DFT results

| Compound | Space group | System | Theory | Remark | Result |
|---|---|---|---|---|---|
| SrO2 | I4/mmm | at 12 GPa | DFT (PBEsol) | - | hole effective mass (harmonic mean over directions) 2.167 mₑ |
| cubic Ba2BiTaO6 | Fm-3m | at 5 GPa | MVS | - | hole effective mass (harmonic mean over directions) 0.347 mₑ |
| TlSeO2F | P21/m | on the lattice of KSeO2F | DFT (PBEsol) | - | hole effective mass (harmonic mean over directions) 1.593 mₑ |
| rhombohedral Sc$_3$IrO$_6$ | R$\bar{3}$ | +1% equibiaxial strain in (0001), other strain components zero | DFT (r2SCAN) | - | hole effective mass (harmonic mean over directions) 2.410 mₑ; direction-averaged in-plane stress σ$_{ip}$ (positive for tension) 4.090 GPa |
| orthorhombic Cu$_2$CdSiTe$_4$ | Ama2 | - | DFT (r2SCAN) | - | hole effective mass (harmonic mean over directions) 0.198 mₑ |
| Zn2SiO4 | I-42d | - | DFT (PBEsol) | doubtful | hole effective mass (harmonic mean over directions) 2.753 mₑ |
| monoclinic Au$_2$Al$_2$GeO$_6$ | C2/m | - | r2SCAN-L | doubtful | hole effective mass (harmonic mean over directions) 1.832 mₑ |
| tetragonal Al$_2$GeS | I$\bar{4}$2d | pressure: 4 GPa | optB88-vdW | - | hole effective mass (harmonic mean over directions) 0.548 mₑ |
| rhombohedral LuCuO$_2$ | R$\bar{3}$m | - | TPSS | doubtful | hole effective mass (harmonic mean over directions) 1.788 mₑ |
| cubic NaBaHfNbO$_6$ | F$\bar{4}$3m | - | DFT (PBEsol) | doubtful | hole effective mass (harmonic mean over directions) 1.461 mₑ |
| cubic Ar | Fm$\bar{3}$m | pressure: 4 GPa | rVV10 | doubtful | hole effective mass (harmonic mean over directions) 1.493 mₑ |
| monoclinic C$_2$H$_2$N$_6$O$_4$ | P2$_1$/c | pressure: 4 GPa | HSE06+D3(BJ) | doubtful | hole effective mass (harmonic mean over directions) 4.916 mₑ |